First-principles data

Ni3CuY2Ge4 (space group P-4m2) | GGA-PBEsol | density of states within about 0.4 eV of the Fermi level: 0.455 states/eV per atom